Simulation summary

r²SCAN with HSE06 band edges run on w-indium nitride, Cu in an interstitial position, with chemical potentials relative to the elements of -0.23 eV for Cu (remark: an unsure finite-size correction; a lower state may be missing; not checked against measurements) finished: charge-state +1 formation energy (EF at the VB maximum) = 1.21 eV, formation energy for EF in the middle of the band gap = 1.55 eV
r²SCAN with HSE06 band edges run on B-tantalum pentoxide, As incorporated on the Ta sublattice, in the growth that favours it most, with chemical potentials relative to the elements of -2.57 eV for As and -8.07 eV for Ta (remark: not checked against measurements) finished: charge-state +2 formation energy (EF at the VB maximum) = 0.66 eV, charge-state 0 formation energy (EF at the VB maximum) = 1.82 eV, charge-state -1 formation energy (EF at the VB maximum) = 5.27 eV, charge-state -2 formation energy (EF at the VB maximum) = 7.88 eV, formation energy for EF in the middle of the band gap = 1.82 eV
r²SCAN with HSE06 band edges run on Al₇GaN₈ (Cm), Ni in an interstitial position, an ordered alloy, in the growth that favours it most, with chemical potentials relative to the elements of -0.66 eV for Ni (remark: a lower state may be missing; an unsure finite-size correction; not checked against measurements) finished: charge-state +4 formation energy (EF at the VB maximum) = 2.09 eV, charge-state +3 formation energy (EF at the VB maximum) = 1.57 eV
r²SCAN with HSE06 band edges run on Al₇N₈Sc (Cm), C incorporated on the Sc sublattice, an ordered alloy, in the growth that favours it most, with chemical potentials relative to the elements of 0 eV for C and -3.33 eV for Sc (remark: the host itself is unstable; the chemical potentials are unsure; not checked against measurements) finished: charge-state +1 formation energy (EF at the VB maximum) = 0.22 eV, charge-state 0 formation energy (EF at the VB maximum) = 4.39 eV, charge-state -1 formation energy (EF at the VB maximum) = 8.62 eV, formation energy for EF in the middle of the band gap = 2.89 eV
r²SCAN+rVV10 with HSE06 band edges run on 2H-tungsten disulfide (P6₃/mmc), Ni in an interstitial position, in the growth that favours it most, with chemical potentials relative to the elements of 0 eV for Ni (remark: a lower state may be missing; not checked against measurements) finished: charge-state +1 formation energy (EF at the VB maximum) = 0.52 eV, charge-state 0 formation energy (EF at the VB maximum) = 0.64 eV, formation energy for EF in the middle of the band gap = 0.64 eV
r²SCAN with HSE06 band edges run on CuAu-ordered GaAlAs2 (P-4m2), P on As's site, an ordered alloy, in the growth that favours it most, with chemical potentials relative to the elements of -0.24 eV for P and 0 eV for As (remark: not checked against measurements) finished: charge-state 0 formation energy (EF at the VB maximum) = 0.10 eV, formation energy for EF in the middle of the band gap = 0.10 eV
r²SCAN with HSE06 band edges run on FeSi-type RuSi (P213), interstitial Mo, in the growth that favours it most, with chemical potentials relative to the elements of -0.06 eV for Mo (remark: an unsure finite-size correction; a lower state may be missing; not checked against measurements) finished: charge-state +3 formation energy (EF at the VB maximum) = 5.86 eV, charge-state +2 formation energy (EF at the VB maximum) = 6.10 eV, formation energy for EF in the middle of the band gap = 6.84 eV
HSE06 run on alpha-alumina (R3̄c), Au in an interstitial position, with the pure elements as reservoirs (remark: a lower state may be missing; not checked against measurements) finished: charge-state -1 formation energy (EF at the VB maximum) = 18.52 eV
r²SCAN with HSE06 band edges run on tetragonal zirconia, Ag in an interstitial position, in the growth that favours it most, with chemical potentials relative to the elements of 0 eV for Ag (remark: a lower state may be missing; an unsure finite-size correction; not checked against measurements) finished: charge-state +4 formation energy (EF at the VB maximum) = -2.01 eV
r²SCAN with HSE06 band edges run on bixbyite yttrium oxide, F incorporated on the O sublattice, in the growth that favours it most, with chemical potentials relative to the elements of -6.18 eV for F and -6.46 eV for O (remark: not checked against measurements) finished: charge-state +1 formation energy (EF at the VB maximum) = -4.23 eV, charge-state -1 formation energy (EF at the VB maximum) = 6.38 eV, formation energy for EF in the middle of the band gap = -1.40 eV
HSE06 run on tetragonal perovskite lead titanate, P in an interstitial position, with the pure elements as reservoirs (remark: a lower state may be missing; an unsure finite-size correction; not checked against measurements) finished: charge-state +5 formation energy (EF at the VB maximum) = -6.24 eV
r²SCAN with HSE06 band edges run on Al₇InN₈ (Cm), Ti incorporated on the In sublattice, an ordered alloy, with chemical potentials relative to the elements of -3.77 eV for Ti and 0 eV for In (remark: not checked against measurements) finished: charge-state +1 formation energy (EF at the VB maximum) = -2.32 eV, formation energy for EF in the middle of the band gap = -0.05 eV
r²SCAN with HSE06 band edges run on baddeleyite-type hafnium oxide, Nb incorporated on the Hf sublattice, in the growth that favours it most, with chemical potentials relative to the elements of -0.73 eV for Nb and -3.76 eV for Hf (remark: the defect may not keep this charge in a larger cell; not checked against measurements) finished: charge-state -3 formation energy (EF at the VB maximum) = 16.31 eV
r²SCAN with HSE06 band edges run on rutile TiO2 (P42/mnm), Er on Ti's site, in the growth that favours it most, with chemical potentials relative to the elements of -8.37 eV for Er and -7.76 eV for Ti (remark: the guest's 4f shell is frozen; not checked against measurements) finished: charge-state +1 formation energy (EF at the VB maximum) = 2.42 eV, charge-state -1 formation energy (EF at the VB maximum) = 3.15 eV, formation energy for EF in the middle of the band gap = 1.46 eV
HSE06 run on hafnium silicate (I4₁/amd), P in an interstitial position, with the pure elements as reservoirs (remark: a lower state may be missing; not checked against measurements) finished: charge-state -5 formation energy (EF at the VB maximum) = 36.54 eV
r²SCAN with HSE06 band edges run on Al₃N₄Y (Cm), F in an interstitial position, an ordered alloy, in the growth that favours it most, with chemical potentials relative to the elements of -5.03 eV for F (remark: a lower state may be missing; the host itself is unstable; the chemical potentials are unsure; not checked against measurements) finished: charge-state 0 formation energy (EF at the VB maximum) = 3.02 eV, charge-state -1 formation energy (EF at the VB maximum) = 4.40 eV, formation energy for EF in the middle of the band gap = 2.54 eV